Crystal & System & Theory & Remark & IR intensity per cell with the field normal to the surface [km/mol] \\
\hline
α-cristobalite SiO2(101) with 4.9 single silanols per nm² & band of the O-H stretch of hydrogen-bonded OH bonded to Si (2 modes per cell) at the reacting site before the step Hf-O-H* + GaMe3 → Hf-O-GaMe2* + CH4 (earlier: HfCl4 binds at O-H and loses Cl as HCl, then H2O replaces the grafted group's Cl with OH, releasing HCl (three times)), 1.6 nm² cell & DFT-PBEsol & not checked against measurements & 530 \\